First-principles data

At the HSE level, Ag2InGaTe4 in I-4 (remark: doubtful: it includes the strain energy of another functional's geometry) shows an energy relative to the composition-weighted average of AgInTe$_{2}$ and AgGaTe$_{2}$ in their I$\bar{4}$2d forms of 0.969 meV atom⁻¹.